Calculated properties

At the HSE12s level, the (110) face of CoAu5 (P4/mmm) (8.1 Å slab) shows a theoretical band gap of 0.00 eV.